Simulation summary

Crystal & Space group & System & Functional & Calculated band gap E$_{g}$ [eV] & measured \\
\hline
NiCoRu$_{2}$ & P2/m, monoclinic & on the lattice of Fe2CoNi & DFT (PBEsol) & 0.0 & - \\
ordered Hf$_{0.5}$Zr$_{0.5}$O$_{2}$ & P2$_{1}$/m, monoclinic & -0.5% biaxial strain in the (010) plane & HSE06@PBE & 6.2 & - \\
CuCl2 & - & sheet, +0.5% biaxial strain in its plane & DFT (r2SCAN) & 0.0 & - \\
HfSrO$_{3}$ & R3m, rhombohedral & at 10 GPa & B3LYP & 5.8 & HfSrO3 (cubic perovskite, Pm-3m) at ambient pressure: band gap = 6.1 eV \\
VNbTi$_{2}$N$_{4}$ & C2/m, monoclinic & +3.6% biaxial strain in the (001) plane, other dimensions held & DFT (PBEsol) & 0.0 & - \\
SnSi3 & R3m & - & PBEsol0 & 1.2 & - \\
TiCaO$_{3}$ & Amm2, orthorhombic & - & DFT (LDA) & 2.2 & TiCaO3 (Pnma): band gap = 3.5 eV (powder) \\
In2Al2P3Sb & Cmm2 & P2 order & DFT (PBEsol) & 0.4 & - \\
ordered AgGaSe$_{0.5}$S$_{1.5}$ & Cm, monoclinic & P1 order with 67% unlike pairs & DFT (PBEsol) & 0.3 & - \\
ScGaO$_{3}$ & R3, rhombohedral & on the lattice of GaAlO3 & DFT (LDA) & 4.7 & - \\
VTa$_{5}$N$_{6}$ & Cm, monoclinic & - & DFT (PBE) & 0.0 & - \\
ordered Sn$_{0.5}$Si$_{0.5}$O$_{2}$ & F-43m, cubic & - & HSE06@PBE & 4.9 & - \\
ZrS$_{2}$ & Fm-3m, cubic & - & hybrid DFT (HSE06) & 0.6 & ZrS2 (P-3m1): band gap = 1.82 eV \\
TaNbMo2Se8 & - & sheet & GFN1-xTB (tight binding) & 0.0 & - \\
sphalerite ZnTe & - & - & AM05 & 1.3 & band gap = 2.3 eV (zincblende) \\
ordered Sn$_{0.5}$Si$_{2.5}$N$_{4}$ & R-3m, rhombohedral & - & GLLB-SC & 4.8 & - \\